| Formula | Space group | System | Method | Remark | Result |
|---|---|---|---|---|---|
| (10-10) surface of AlN with one NH2 group bonded to each outermost aluminum and one hydrogen atom to each outermost nitrogen | - | band of the Al-N stretch of NH2 bonded to Al (mixed with the motion of the slab's own bonds; 2 modes per cell) at the reacting site before the step N-H* + SiMe3(NMe2) → N-SiMe3* + HNMe2, in-plane cell area of 0.9 nm² | rev-vdW-DF2 | - | harmonic wavenumber (intensity-weighted mean) 707 cm-1 |
| amorphous SiO2 with 4.1 OH/nm² | - | band of the symmetric C-H stretch of CH3 bonded to N (4 modes per cell) at the reacting site before the step O-H* + O-Hf(C5H5)(NMe2)2* → (O)2Hf(C5H5)(NMe2)* + HNMe2 (earlier: HfCp(NMe2)3 binds at O-H and loses NMe2 as HNMe2), in-plane cell area of 1.5 nm² | rev-vdW-DF2 | such values missed their lab check in r2SCAN+rVV10; one small patch, and a learned potential made the glass | harmonic wavenumber (intensity-weighted mean) 2868 cm-1 |
| 4H-silicon carbide | - | complex of hydrogen in an interstitial position and vanadium incorporated on the silicon sublattice, 4H polytype, charge +1, C1 but nearly Cs symmetry, local vibrational mode: the 2nd highest of 2 | r²SCAN | may lie within the host's longitudinal optical band | harmonic wavenumber 969 cm-1 |
| gallium(III) nitride | - | complex of hydrogen in an interstitial position and boron incorporated on the gallium sublattice, charge +1, Cs symmetry, local vibrational mode: the 10th highest of 13, mostly of atoms other than the defect's H and B, in a phonon gap | r²SCAN | its lab check passed, but had no case like this | harmonic wavenumber 485 cm-1; harmonic wavenumber (¹⁵N in place of ¹⁴N at an N 1.52 Å from the defect's B) 477 cm-1 |
| silicon | - | complex of oxygen in an interstitial position and carbon in an interstitial position, charge 0, Cs symmetry, local vibrational mode: the 2nd highest of 5 | r²SCAN | - | harmonic wavenumber 872 cm-1; harmonic wavenumber (64-site cell, one k-point) 863 cm-1; harmonic wavenumber (¹³C in place of ¹²C at the defect's C) 848 cm-1 |
| gaseous Cl2O | - | name: dichlorine monoxide | ωB97X-D3(BJ) | - | harmonic wavenumber (mode 1 of 3 in ascending order) 313 cm-1; harmonic wavenumber (mode 2 of 3 in ascending order) 706 cm-1; harmonic wavenumber (mode 3 of 3 in ascending order) 791 cm-1 |
| zircon-type hafnium orthosilicate | - | complex of hydrogen in an interstitial position and phosphorus incorporated on the silicon sublattice, charge 0, Cs symmetry, local vibrational mode: the highest of 6, mainly a stretch of P-H | r²SCAN | rough, as the stretch pulls hard on its neighbours | harmonic wavenumber 2618 cm-1; harmonic wavenumber (D in place of the defect's H) 1874 cm-1 |
| molybdenite (molybdenum(IV) sulfide) | P63/mmc, No. 194 | complex of hydrogen in an interstitial position and chlorine incorporated on the sulfur sublattice, 2H polytype, at the measured lattice, charge 0, Cs symmetry, local vibrational mode: the 2nd highest of 5, a bend or wag of H across its bonds to Mo and Cl | RPBE | - | harmonic wavenumber 703 cm-1 |
| monoclinic hafnium dioxide | - | complex of hydrogen in an interstitial position and magnesium incorporated on the hafnium sublattice, charge -1, C1 symmetry, local vibrational mode: the 3rd highest of 3, a bend or wag of H across its bond to O | PBEsol at r2SCAN's lattice | its lab check passed, but had no case like this; may lie within the host's longitudinal optical band | harmonic wavenumber 874 cm-1 |
| (110) surface of GaAs with one OH group bonded to each outermost gallium and one hydrogen atom to each outermost arsenic | - | band of the Ga-O stretch of OH bonded to Ga (mixed with the motion of the slab's own bonds; 6 modes per cell), in-plane cell area of 1.4 nm² | rev-vdW-DF2 | - | harmonic wavenumber (intensity-weighted mean) 598 cm-1 |
| gallium(III) phosphide | - | phosphorus self-interstitial, charge +1, Cs symmetry, local vibrational mode: the highest of 6 found about its light atoms | RPBE at r2SCAN's lattice | further local modes may be missing | harmonic wavenumber (64-site cell, one k-point) 483 cm-1 |
| baddeleyite (zirconium oxide) | - | complex of hydrogen in an interstitial position and lanthanum incorporated on the zirconium sublattice, charge -2, C1 symmetry, local vibrational mode: the 3rd highest of 3 | RPBE at r2SCAN's lattice | - | harmonic wavenumber (72-site cell, one k-point) 927 cm-1 |
| amorphous Al2O3 with 7.2 OH/nm² | - | gain peak (mostly the antisymmetric C-H stretch of CH3 bonded to Si) in the infrared difference spectrum (after less before, reacting groups only, field normal to the surface, 20 cm-1 line width) of the step O-H* + SiMe3(NMe2) → O-SiMe3* + HNMe2, in-plane cell area of 1.1 nm² | r2SCAN+rVV10 | such values missed their lab check in r2SCAN+rVV10; one small patch, and a learned potential made the glass; the product may have lower forms | harmonic wavenumber 3088 cm-1 |
| (110)-oriented germanium with hydrogen surface termination outside the reaction site | - | gain peak (mostly the Si-H stretch of SiH2 bonded to Ge and Si) in the infrared difference spectrum (after less before, reacting groups only, field normal to the surface, 20 cm-1 line width) of the step Si2H6(g) → Si2H5* + H* (at two bonded surface atoms (bare Ge and bare Ge)), in-plane cell area of 1.4 nm² | r2SCAN+rVV10 | the product may have lower forms | harmonic wavenumber 2163 cm-1 |
| β-Si3N4(0001) with 6.0 NH2/nm² and 6.0 NH/nm² | - | band of the bend of NH bonded to two Si (the 2nd highest in wavenumber of 4 such; one mode per cell) at the reacting site before the step N-HfCl3* + NH3 → N-HfCl2(NH2)* + HCl (earlier: HfCl4 binds at N-H and loses Cl as HCl), in-plane cell area of 1.5 nm² | rev-vdW-DF2 | such values missed their lab check in r2SCAN+rVV10 | harmonic wavenumber 1140 cm-1 |
| bixbyite In2O3 | Ia-3 | C on O's site next to Ge on In's site, charge +3, C1 symmetry, local vibrational mode: the 3rd highest of 4 | PBEsol at r2SCAN's lattice | its lab check passed, but had no case like this | harmonic wavenumber 816 cm-1 |